First-principles data

| formula | space group | functional | result |
|---|---|---|---|
| LaNiGaN | P4/nmm, No. 129 | DFT-r2SCAN | average volume of lanthanum atoms by Bader partitioning 19.8 Å^3; average volume of nickel atoms by Bader partitioning 15.1 Å^3; average volume of gallium atoms by Bader partitioning 14.6 Å^3; average volume of nitrogen atoms by Bader partitioning 15.0 Å^3 |
| SmSbO₄ | P2₁/c, No. 14 | DFT-r2SCAN | average volume of samarium atoms by Bader partitioning 15.1 Å^3; average volume of antimony atoms by Bader partitioning 9.1 Å^3; average volume of oxygen atoms by Bader partitioning 13.4 Å^3 |
| NbSeS | P-6m2 | r2SCAN+rVV10 | average volume of niobium atoms by Bader partitioning 13.3 Å^3; average volume of selenium atoms by Bader partitioning 25.6 Å^3; average volume of sulfur atoms by Bader partitioning 23.7 Å^3 |
| Sc₂MgRh₄Zn | R-3m, No. 166 | DFT-r2SCAN | average volume of scandium atoms by Bader partitioning 9.6 Å^3; average volume of magnesium atoms by Bader partitioning 5.2 Å^3; average volume of rhodium atoms by Bader partitioning 21.2 Å^3; average volume of zinc atoms by Bader partitioning 12.2 Å^3 |
| ZnNiMnTe₃ | P2₁/m, No. 11 | r2SCAN+rVV10 | average volume of zinc atoms by Bader partitioning 14.9 Å^3; average volume of nickel atoms by Bader partitioning 12.9 Å^3; average volume of manganese atoms by Bader partitioning 12.6 Å^3; average volume of tellurium atoms by Bader partitioning 35.4 Å^3 |
| PbBi₄Te₇ | P-3m1, No. 164 | r2SCAN+rVV10 | average volume of lead atoms by Bader partitioning 27.2 Å^3; average volume of bismuth atoms by Bader partitioning 27.4 Å^3; average volume of tellurium atoms by Bader partitioning 40.2 Å^3 |
| Pd₇PtCu₄ | P-1, No. 2 | DFT-r2SCAN | average volume of palladium atoms by Bader partitioning 15.0 Å^3; average volume of platinum atoms by Bader partitioning 16.7 Å^3; average volume of copper atoms by Bader partitioning 11.3 Å^3 |
| Zr₂TaMo₃ | R-3m, No. 166 | DFT-r2SCAN | average volume of zirconium atoms by Bader partitioning 15.2 Å^3; average volume of tantalum atoms by Bader partitioning 19.5 Å^3; average volume of molybdenum atoms by Bader partitioning 20.8 Å^3 |
| filled skutterudite ThOs₄As₁₂ | - | DFT-r2SCAN | average volume of thorium atoms by Bader partitioning 21.7 Å^3; average volume of osmium atoms by Bader partitioning 18.0 Å^3; average volume of arsenic atoms by Bader partitioning 18.3 Å^3 |
| K₄La₃US₈ | R-3m, No. 166 | r2SCAN+rVV10 | average volume of potassium atoms by Bader partitioning 21.3 Å^3; average volume of lanthanum atoms by Bader partitioning 21.5 Å^3; average volume of uranium atoms by Bader partitioning 21.9 Å^3; average volume of sulfur atoms by Bader partitioning 35.1 Å^3 |
| C12H9InO6 | Pmc21 | r2SCAN+rVV10 | average volume of indium atoms by Bader partitioning 11.7 Å^3; average volume of hydrogen atoms by Bader partitioning 4.8 Å^3; average volume of carbon atoms by Bader partitioning 9.6 Å^3; average volume of oxygen atoms by Bader partitioning 15.8 Å^3 |
| HfS | I4₁md, No. 109 | DFT-r2SCAN | average volume of hafnium atoms by Bader partitioning 14.8 Å^3; average volume of sulfur atoms by Bader partitioning 19.4 Å^3 |
| YPt₂In | Amm2, No. 38 | DFT-r2SCAN | average volume of yttrium atoms by Bader partitioning 14.3 Å^3; average volume of platinum atoms by Bader partitioning 24.5 Å^3; average volume of indium atoms by Bader partitioning 18.5 Å^3 |
| Hf₂RuIn | P4/mmm, No. 123 | DFT-r2SCAN | average volume of hafnium atoms by Bader partitioning 15.5 Å^3; average volume of ruthenium atoms by Bader partitioning 21.3 Å^3; average volume of indium atoms by Bader partitioning 25.6 Å^3 |
| AgCuHgGeSe₄ | I-4, No. 82 | r2SCAN+rVV10 | average volume of silver atoms by Bader partitioning 22.8 Å^3; average volume of copper atoms by Bader partitioning 15.1 Å^3; average volume of mercury atoms by Bader partitioning 26.6 Å^3; average volume of germanium atoms by Bader partitioning 16.5 Å^3; average volume of selenium atoms by Bader partitioning 28.6 Å^3 |
| BaS2 | C2/c | r2SCAN+rVV10 | average volume of barium atoms by Bader partitioning 26.9 Å^3; average volume of sulfur atoms by Bader partitioning 30.3 Å^3 |